Simulation summary

r2SCAN predicts that B_S in cubic ordered ZnSe0.25S0.75 (#215) (an ordered alloy) (remark: this charge state isn't settled) has a shortest B–S bond length, q = +5 of 1.82 Å, an off-center distance of the B dopant, charge state +5 of 2.84 Å, a shortest B–S bond length, q = +3 of 1.84 Å, an off-center distance of the B dopant, charge state +3 of 2.37 Å, a shortest B–Zn bond length, q = 0 of 2.13 Å and an off-center distance of the B dopant, charge state 0 of 0.06 Å.